Computed values

At the BEEF-vdW, on RPBE's structures level, the (0001) surface plane of Ni6Ag3Cd2In13 (P-3m1) (remark: relaxed again to a volume 8% larger than its try's) shows a C adsorption energy (BEEF-vdW) of 4.50 eV, an adsorption energy ΔE_ads of CH3 calculated with the BEEF-vdW functional of 1.29 eV and a ΔΔE_ads(C − CH3) from DFT with BEEF-vdW of 3.21 eV. At the BEEF-vdW, on RPBE's structures level, the (001) surface of TaNi2Pd (P21/m) (slab: large) shows a C adsorption energy (BEEF-vdW) of 3.24 eV, an O adsorption energy (BEEF-vdW) of -0.93 eV and a difference in adsorption energies ΔE_ads(C) − ΔE_ads(O) at the BEEF-vdW level of 4.17 eV.